DFT results

With r2SCAN+rVV10, we obtain for the reaction Ga(CH3)3(g) → Ga(CH3)2* + CH3* (dissociative adsorption; Ga(CH3)2 goes to the Si rest atom and CH3 to the Si adatom) at an adatom and the nearest rest atom (bare Si and bare Si) on clean Si(111)-2×2 with adatoms (1.54 nm² cell) a Ga–Si interatomic distance for the new bond in the product structure of 2.41 Å and a C–Si interatomic distance for the new bond in the product structure of 1.88 Å.